Calculated properties

Formula, Symmetry, Case, Method, Compression modulus [GPa], lab value
NaK3H4, Pmmm, -, LDA, 19, -
NaCl-type BaSe, -, P = 0.5 GPa, r2SCAN, 41, BaSe (Fm-3m): bulk modulus 43 GPa (high-pressure x-ray diffraction)